baddeleyite-type HfO2, Hf-site Au (Au_{Hf}), spin-polarized, total moment 0 μB at charge state -1 and 1 μB at charge state -2 | HISS (remark: the host also self-traps holes; such barriers missed their lab check, and real ones can be far lower) | classical thermal barrier for hole capture from the 1D configuration-coordinate model, starting charge state -2 1.25 eV | activation barrier for capture of a hole at charge -2, Marcus model 0.95 eV